First-principles data

silver scandium sulfide AgScS2 (P3m1) by r2SCAN → calculated density 4.309 g/cc, average nearest-neighbor distance 2.510 angstrom, a 3.784 angstrom, c-axis lattice parameter 6.743 angstrom, mean Sc-site bond distance (CN = 6) 2.598 angstrom
MgMoO6Te (P312) by HSEsol → calculated lowest direct bandgap 1.930 eV, hole effective mass (harmonic mean over directions) 1.264 mₑ
intermetallic ZrRuAg2 (P4/mmm) by PET-OMat-S (machine-learned potential) → arithmetic mean of the Voigt and Reuss shear moduli 60.71 GPa, E_VRH 159.8 GPa, elastic stiffness constant C11 212.5 GPa, elastic stiffness constant C12 152.2 GPa, elastic stiffness constant C13 101.2 GPa, elastic stiffness constant C33 187.9 GPa
Ca2O2Cl3 (C2/m), -3% uniaxial strain along [100] by AM05 → density of states N(E) averaged over approximately EF ± 0.2 eV 0.660 states/eV per atom